Calculated properties

## PdAu (R-3m)
DFT (LDA) results
remark: doubtful
density of states within about 0.4 eV of the Fermi level: 0.641 states/eV per atom

## InAl$_{5}$P$_{2}$As$_{4}$ (Pmm2)
DFT (PBEsol) results
lattice constant a: 4.007 Å
lattice constant b: 4.015 Å
lattice constant c: 17.02 Å

## (100)-oriented PtNi$_{6}$ surface (C2/m), film thickness 5.0 Å
DFT (PBE) results
net magnetic moment: 0.67 μB/atom

## thallium bismuth diselenide (R$\bar{3}$m)
DFT (PBEsol) results
lattice constant a: 4.243 Å
lattice constant c: 22.29 Å
observed: a = 4.24, c = 22.33 Å (rhombohedral, hexagonal axes)